Computed values

Crystal; Space group; System; experimental value; Theory; Remark; Result
ordered Hf0.5Zr0.5O2; Cmmm, no. 65; Sb-on-Hf substitution; -; HSE; "the host's gap may be too narrow; this method missed its lab check"; "transition level above valence band (+1/-1) 3.46 eV; transition level below conduction band (+1/-1) 1.85 eV"
Si-I; -; substitutional Co, energetically preferred configuration in each charge state; Si (Fd-3m): defect level below the conduction band = 0.53 eV (for Co, acceptor, Co2- level); HSE; -; "transition level above valence band (-1/-2) 0.92 eV; pressure coefficient of the transition level's height above the valence band (-1/-2) 11 meV/GPa; pressure coefficient of the transition level's depth below the conduction band (-1/-2) -28 meV/GPa"